Calculated properties

At the DD-r2SCAN level, a vacancy of N in wurtzite GaN (space group P63mc) (net spin 0 μB at charge +3 and 1 μB at charge +2) (remark: one charge is never the lowest (negative U)) shows a triple donor level (2+/3+) above E$_{v}$ of 0.70 eV and a triple donor level (2+/3+) below E$_{c}$ of 2.99 eV.
At the DFT-HSE06 level, S-for-Sn substitution in suspended single-layer SnS with puckered (phosphorene-like) structure (remark: the same atoms are lower as another defect; such values missed their lab check) shows a transition level (0/2+) above E$_{v}$ of 0.25 eV, a transition level (0/2+) below E$_{c}$ of 1.99 eV and a vacuum-referenced (+2/0) charge transition level of -4.96 eV.
At the DD-r2SCAN level, the point defect Zr$_{Al}$ in 2H-aluminum nitride (spin-polarized, total moment 1 μB at charge state 0 and 2 μB at charge state -1) shows an acceptor ionization energy (-/0) of 5.79 eV and an acceptor level (-/0) below E$_{c}$ of 0.86 eV.
According to DD-PBE0 on r2SCAN geometries, an extra Mg atom in amorphous sp²-bonded BN (mean over cells' lowest sites) (remark: not checked against measurements; the glass is a bond-switching model; a charge between them is left out, as it didn't stay on the guest) has a transition level (0/2+) above E$_{v}$ of 1.56 eV.
According to G₀W₀@r2SCAN + r2SCAN relaxation energies, the point defect Ta$_{i}$ in C-type yttria (remark: a lower state may be missing; spin-orbit coupling matters here, and is left out; less sure for a partly filled d or f shell; the host's gap may be too narrow; not converged with the cell's size; not checked against measurements) has an acceptor ionization energy (-/0) of 5.36 eV.
At the DFT-HSE06 level, the point defect B$_{Te}$ in 2H-molybdenum ditelluride shows an acceptor ionization energy (-/0) of 0.36 eV and an acceptor level (-/0) below E$_{c}$ of 0.85 eV.
According to DFT-HSE06, interstitial Mo in HfO2 (space group Pca21) (remark: a lower state may be missing; less sure for a partly filled d or f shell; the host's gap may be too narrow; this method missed its lab check) has a double donor level (+/2+) above E$_{v}$ of 3.43 eV, a double donor level (+/2+) below E$_{c}$ of 2.65 eV, a donor level (0/+) above E$_{v}$ of 4.29 eV and a donor ionization energy (0/+) of 1.78 eV.
At the DD-RSH-CAM level, the point defect Nb$_{Ti}$ in tetragonal BTO (space group P4mm, no. 99) (remark: the perfect host is probably unstable at 0 K; less sure for a partly filled d or f shell; this method missed its lab check) shows a donor level (0/+) above E$_{v}$ of 3.63 eV and a donor ionization energy (0/+) of 0.73 eV.
At the HISS level, the point defect Co$_{Si}$ in diamond cubic silicon (spin-polarized, total moment 2 μB at charge state -1 and 3 μB at charge state -2) (remark: this method missed its lab check) shows a double acceptor level (2-/-) above E$_{v}$ of 1.05 eV and a double acceptor level (2-/-) below E$_{c}$ of 0.37 eV. In the lab, Si (Fd-3m) shows a defect level below the conduction band of 0.53 eV (for Co, acceptor, Co2- level).
According to DFT-HSE06, interstitial O in amorphous In-Ga-Zn oxide (In:Ga:Zn = 1:1:4) (at a site where it rests at charge 0 as a peroxide ion, with O bonded to Zn at 2.09 Å, Zn at 2.48 Å, In at 2.58 Å, and O bonded to Zn at 2.07 Å, In at 2.20 Å, In at 2.23 Å) (remark: a learned potential made the glass; not checked against measurements, and a related check on crystals missed; one site in one model) has a transition level (2-/0) above E$_{v}$ of 1.41 eV.
At the r2SCAN with HSE06 band edges level, the point defect Cl$_{i}$ in alpha-tellurium dioxide (remark: a lower state may be missing; the host's gap may be too narrow) shows a transition level (-/+) above E$_{v}$ of 1.49 eV and a transition level (-/+) below E$_{c}$ of 2.68 eV.
According to DFT-HSE06, interstitial O in 4H-SiC (space group P63mc) (in its lowest form at each charge) (remark: not checked against measurements) has a donor level (0/+) above E$_{v}$ of 0.43 eV, a rate of change with pressure of E$_{T}$ − E$_{V}$ for the (+1/0) level of -1 meV/GPa and a ∂(E$_{CBM}$ − ε(+1/0))/∂P of 3 meV/GPa.
At the DFT-HSE06 level, Au_Se in free-standing monolayer 2H-WSe$_{2}$ (remark: such values missed their lab check) shows a donor level (0/+) above E$_{v}$ of 0.77 eV, a donor ionization energy (0/+) of 1.31 eV, a vacuum-referenced (+1/0) charge transition level of -4.71 eV, an acceptor ionization energy (-/0) of 1.71 eV, an acceptor level (-/0) below E$_{c}$ of 0.37 eV and a vacuum-referenced (0/-1) charge transition level of -3.77 eV.
At the G₀W₀@r2SCAN + r2SCAN+rVV10 relaxation energies level, Hf on Zn's site in ZnTe (space group F-43m) (remark: spin-orbit coupling matters here, and is left out; less sure for a partly filled d or f shell; a charge may not be stable; not converged with the cell's size; not checked against measurements) shows a double acceptor level (2-/-) above E$_{v}$ of 2.42 eV.
At the DFT-r2SCAN level, Hg on Ga's site in beta-Ga2O3 (space group C2/m) (on the Ga site with 6 O neighbours at a mean 2.00 Å, net spin 2 μB at charge +1 and 1 μB at charge 0) (remark: this method missed its lab check) shows a donor level (0/+) above E$_{v}$ of 0.52 eV and a donor ionization energy (0/+) of 2.50 eV.
According to DD-RSH-CAM, the point defect W$_{Cd}$ in hexagonal cadmium selenide (remark: spin-orbit coupling matters here, and is left out; less sure for a partly filled d or f shell) has a double donor level (+/2+) above E$_{v}$ of 1.47 eV and a double donor level (+/2+) below E$_{c}$ of 0.63 eV.
According to DFT-r2SCAN, the point defect v$_{Si}$ in zinc-blende SiGe (space group F-43m, no. 216) (atomically ordered alloy, global-minimum geometry for each charge state q) (remark: the spin is unsure; not checked against measurements) has a donor level (0/+) above E$_{v}$ of 0.00 eV, a rate of change with pressure of E$_{T}$ − E$_{V}$ for the (+1/0) level of -49 meV/GPa and a ∂(E$_{CBM}$ − ε(+1/0))/∂P of 31 meV/GPa.
At the rev-vdW-DF2 level, an adatom of I on free-standing monolayer 2H-MoS2 (remark: such values missed their lab check) shows a donor level (0/+) above E$_{v}$ of 0.09 eV, a donor ionization energy (0/+) of 1.64 eV, a vacuum-referenced (+1/0) charge transition level of -6.07 eV, an acceptor ionization energy (-/0) of 1.26 eV, an acceptor level (-/0) below E$_{c}$ of 0.46 eV and a vacuum-referenced (0/-1) charge transition level of -4.90 eV.
According to DFT-HSE06, the point defect F$_{i}$ in monoclinic zirconium dioxide (space group P2$_{1}$/c, no. 14) (net spin moment: 2 μB for charge +1, 1 μB for charge 0, metastable defect configuration for charge +1) (remark: the same atoms are lower as another defect; the host itself traps this carrier about as well) has a donor level (0/+) above E$_{v}$ of 0.27 eV and a donor ionization energy (0/+) of 5.02 eV.
According to r2SCAN with HSE06 band edges, Ga on Nb's site in ferroelectric LiNbO3 (space group R3c) (remark: the host's gap is unsure; the carriers probably lie mostly on the host's atoms) has a triple donor level (2+/3+) above E$_{v}$ of 1.21 eV, a triple donor level (2+/3+) below E$_{c}$ of 3.83 eV, a transition level (2-/2+) above E$_{v}$ of 1.51 eV and a transition level (2-/2+) below E$_{c}$ of 3.52 eV.
At the DD-r2SCAN level, the point defect Ti$_{Ge}$ in rutile germania (most stable geometry for each charge state) (remark: not checked against measurements) shows an acceptor ionization energy (-/0) of 4.15 eV, a rate of change with pressure of E$_{T}$ − E$_{V}$ for the (0/-1) level of 17 meV/GPa and a ∂(E$_{CBM}$ − ε(0/-1))/∂P of 35 meV/GPa.
According to r2SCAN+rVV10 on r2SCAN geometries, interstitially incorporated Al in amorphous Al$_{2}$SiO$_{5}$ (lowest-energy site per supercell, averaged over supercells) (remark: not checked against measurements; a learned potential made the glass) has a donor level (0/+) above E$_{v}$ of 3.82 eV.
According to DD-r2SCAN, the point defect Ti$_{i}$ in β-silicon nitride (most stable geometry for each charge state) (remark: not checked against measurements) has a double donor level (+/2+) above E$_{v}$ of 3.36 eV, a rate of change with pressure of E$_{T}$ − E$_{V}$ for the (+2/+1) level of 0 meV/GPa and a ∂(E$_{CBM}$ − ε(+2/+1))/∂P of 14 meV/GPa.
At the DFT-HSE06 level, the N$_{O}$–N$_{O}$ center in α-aluminum oxide (space group R-3c, no. 167) (most stable geometry for each charge state) (remark: not checked against measurements) shows a donor level (0/+) above E$_{v}$ of 2.34 eV, a rate of change with pressure of E$_{T}$ − E$_{V}$ for the (+1/0) level of -11 meV/GPa and a ∂(E$_{CBM}$ − ε(+1/0))/∂P of 62 meV/GPa.